Simulation summary

beta-Si3N4 [P63/m], vacancy of Si next to interstitial O, charge -3, spin 1/2, about Cs symmetry, nucleus: N with 1 O at 1.33 Å and 2 Si at 1.75 Å, 1.33 Å from the atom with the most spin by r2SCAN on HSE06 geometries => quadrupole coupling eQVzz/h of ¹⁴N 4.18 MHz, net spin on the atom (in its Voronoi cell) 0.269 electrons